Computed values

HSE06-D3(BJ)//r2SCAN+rVV10 run on hydroxylated (101) face of α-cristobalite (SiO₂) bearing 4.9 Q³ silanols per nm², etch step (*O)2(*S)SiF + H(g) → (*O)2SiHF + *S• (H• breaking the Si-S back bond, from the Si side; S in place of one of the site's O neighbours), 1.63 nm² surface cell (remark: not checked against measurements) finished: pre-reaction adsorption energy (negative = favorable) = -0.03 eV, relative energy of the product (separated reactants = 0) = 0.29 eV